DFT results

MACE-MPA-0 (machine-learned potential) run on NbO14TaY6 [C2/m, monoclinic], neutral missing oxygen atom (V_{O}) (site 4 of 5), 44-atom cell, from the pure elements finished: E_form = 6.54 eV
r²SCAN+rVV10 run on Ga6P5Sb [P3m1, trigonal], neutral missing gallium atom (V_{Ga}) (site 5 of 6), 48-atom cell, from the pure elements (remark: doubtful) finished: E_form = 3.55 eV